{"compound": "kyanite (Al2SiO5)", "method": "HSE06", "calculated E_gap [eV]": 7.70, "lab value": "band gap 9.4 eV (kyanite, 300 K, normal-incidence specular reflectance)"}
{"compound": "gadolinium tungstate", "space_group": "C2/c", "method": "HSE06", "calculated E_gap [eV]": 5.23}
{"compound": "Mg3MoN4", "space_group": "Pmn21", "method": "HSE06", "calculated E_gap [eV]": 4.26}
{"compound": "LaAs5", "space_group": "P21/m", "method": "HSE06", "calculated E_gap [eV]": 0.46}
{"compound": "Pd2Si", "space_group": "Fm-3m", "method": "r2SCAN", "calculated E_gap [eV]": 0.00, "lab value": "Pd2Si (P-62m): band gap 0 eV (a metal, no gap)"}
{"compound": "Mn2RuGe5", "space_group": "P-4n2", "method": "r2SCAN", "calculated E_gap [eV]": 0.00}
{"compound": "MoN16S15F48", "space_group": "Cm", "method": "HSE06+D3", "calculated E_gap [eV]": 5.56}
{"compound": "Ca12RuV7O32", "space_group": "P1", "method": "PBE0", "calculated E_gap [eV]": 3.05}